Computed values

| Compound | Space group | Theory | Remark | Net magnetic moment [μB/atom] |
|---|---|---|---|---|
| Na$_{2}$Ca$_{6}$O$_{7}$ | P$\bar{3}$m1 | r2SCAN | - | 0.00 |
| BaCoNi$_{4}$As$_{3}$ | Cmcm | r2SCAN | - | 0.00 |
| Cs$_{2}$NiPdCl$_{6}$ | P4/mmm | r²SCAN+U+rVV10 | - | 0.00 |
| MnCo$_{4}$Al | Cmmm | r2SCAN | - | 1.68 |
| NaMo$_{2}$O$_{6}$ | Cmcm | r2SCAN | - | 0.00 |
| Na2LiNbO4 | P21 | r2SCAN | - | 0.00 |
| V$_{2}$MoO$_{8}$ | P$\bar{3}$m1 | r²SCAN+rVV10 | - | 0.00 |
| Ba$_{4}$SrTl$_{2}$Bi | I4/mcm | PBEsol | - | 0.00 |
| double perovskite Ca$_{2}$FeWO$_{6}$ | P2$_{1}$/c | r²SCAN+U | - | 0.00 |
| Li$_{4}$Cr$_{2}$ReO$_{7}$ | P1 | r²SCAN+rVV10 | - | 0.21 |
| KAgZrSe$_{3}$ | Cmcm | PBE | - | 0.00 |
| Ba$_{2}$RuO$_{3}$(BO$_{3}$) | P$\bar{4}$2$_{1}$m | r2SCAN | - | 0.00 |
| LiAlH$_{2}$ | C2/c | r2SCAN | - | 0.00 |
| HfVBr$_{6}$ | P$\bar{3}$1m | r²SCAN+rVV10 | - | 0.00 |
| Eu$_{2}$Rh$_{11}$H$_{6}$ | P4/mmm | r2SCAN | the magnetic order is undecided | 0.67 |
| Zr$_{5}$Ga$_{3}$ | P6$_{3}$/mcm | r2SCAN | - | 0.15 |
| Nb$_{2}$CoB$_{2}$ | P4/mbm | r2SCAN | - | 0.41 |
| Cs2MnTe3O12 | R-3m | r2SCAN | - | 0.00 |
| ScMnGa | P$\bar{6}$2m | r2SCAN | - | 0.00 |
| CsLiTe | P4/nmm | r2SCAN | - | 0.00 |
| TaOs | Cmcm | PBE | - | 0.00 |
| KSb | P2$_{1}$/c | r2SCAN | - | 0.00 |
| Tm$_{2}$NiGe$_{6}$ | Amm2 | r2SCAN | 4f moments left out | 0.00 |
| Fe$_{6}$Co$_{2}$C | I4/mmm | r2SCAN | - | 2.16 |